First-principles data

1. Li2O(111)/Ba3As2O8(0001): r2SCAN+rVV10 interface separation energy 0.777 J/m^2, minimum interfacial distance 1.90 Å, dipole-induced potential shift at the interface 1.35 eV